DFT results

With PBEsol Born charges, we obtain for the cell's unreacted Si-H bonds (9, held in place) around the step SiH3* → SiH* + H2(g) (at two bonded surface atoms (Si-SiH3 and Si-H)) on H-terminated Si(110) (apart from the reaction site) (1.3 nm² cell) (remark: not checked against measurements; rough, from few k-points) a total IR intensity of their stretching modes before the reaction step (electric field normal to the surface) of 57 km/mol.

With PBEsol Born charges, we obtain for the cell's unreacted N-H bonds (14, held in place) around the step N-H* + SiMe3(NMe2) → N-SiMe3* + HNMe2 on low-cristobalite SiO2(101) (NH2 coverage: 4.9 nm⁻²) (1.6 nm² cell) (remark: not checked against measurements; one of several forms of this termination; the product may have lower forms; rough, from few k-points) a total IR intensity of their stretching modes after the reaction step (electric field normal to the surface) of 60 km/mol.

Calculations on the cell's unreacted Ge-H bonds (3, held in place) around the step O-H* + Hf(NMe2)4 → O-Hf(NMe2)3* + HNMe2 on dimerized Ge(100)-(2×1) slab with one Ge–OH and one Ge–H bond per dimer (all Ge–OH on the same side of the row) (1.3 nm² cell) with PBEsol Born charges (remark: not checked against measurements; the product may have lower forms; rough, from few k-points) yield a total IR intensity of their stretching modes after the reaction step (electric field normal to the surface) of 47 km/mol.